Li4PH (space group I41/a, no. 88); PW91; electron effective mass: 0.35 mₑ